* Zn atom inserted into amorphous Y2O3, defect charge +1, energetically preferred site of each cell, arithmetic mean over cells: DFT-r2SCAN (remark: this method missed its lab check; a learned potential made the glass) distance from Zn to its nearest neighbor 1.93 Å